First-principles data

* cubic GaSb(100)/zinc-blende AlSb(100) junction, fit 2: r²SCAN+rVV10 valence offset (film less substrate) 0.48 eV; vs experiment: the interface of GaSb with AlSb: valence band offset = 0.4 eV (GaSb's edge is the higher, superlattice)